First-principles data

the O atom occupying a grain-boundary interstice in hcp Ru, asymmetric 22° boundary, (10 -9 -1 7)/(5 -11 6 7) (site 2 of 136, sorted from most to least stable with an ML potential, 0.84 solute atoms nm⁻²) was studied in RPBE (remark: not checked against measurements), where its segregation energy relative to the most stable bulk Ru site (negative = bound) equals -2.31 eV.